Computed values

hexagonal BiCu in No. 194 by MACE-MPA-0 (machine-learned potential) => cell volume per atom 21.7 Å^3/atom
HfTa3NbC5 in Imm2, +1.5% biaxial strain in the (001) plane by PBE => longest Nb bond length in the first coordination shell 2.289 Å, out-of-plane strain ε_⊥ for the (001) orientation -0.815 %
rhombohedral AlAs5In4 in No. 160 by PBEsol => formation energy from the elements -0.23 eV atom⁻¹
Sn2GeSi3P8 in Pm by SevenNet-l3i5 (machine-learned potential) => lowest ω_opt(Γ) (< 0 if imaginary) -92.29 cm-1
monoclinic GeO7Sc2Si in No. 8, -1.6% biaxial strain in the (001) plane by PBEsol (remark: doubtful) => hole effective mass m_h* harmonically averaged over directions 3.243 mₑ
rhombohedral CaCdGe2Li4 in No. 166, -1% biaxial strain in the (0001) plane by PBE => D(E) averaged from about 0.2 eV below to about 0.2 eV above E_F 0.240 states/eV per atom, strain energy 0.933 meV atom⁻¹, average of the two in-plane principal stresses (tension taken as positive) -0.755 GPa
alpha-CoO4S by PBE (remark: without LO-TO splitting) => ω_max(Γ) 1135 cm-1
HfN in F-43m by PBEsol => a 4.879 Å, mass per unit volume 11.01 g/cm^3, average distance from each atom to its closest neighbor 2.113 Å, min. N–1NN distance 2.113 Å, longest N bond length in the first coordination shell 2.113 Å; vs measured: HfN (cubic, Fm-3m): density 13.84 g/cm³ (theoretical)
orthorhombic ReTaV in No. 74 by PBE (remark: doubtful: it includes the strain energy of another functional's geometry) => formation energy from the elements -0.26 eV atom⁻¹
orthorhombic HfO6Sr2Zr in No. 25 by MACE-MPA-0 (machine-learned potential) => lowest ω_opt(Γ) (< 0 if imaginary) 44.65 cm-1
Hf2Zr3N5 in R-3m by PBE => cell volume per atom 11.9 Å^3/atom
cubic Ag in No. 229 by WC+SOC => D(E) averaged from about 0.2 eV below to about 0.2 eV above E_F 0.293 states/eV per atom, mean carrier speed at the Fermi energy 13.59 10⁵ m/s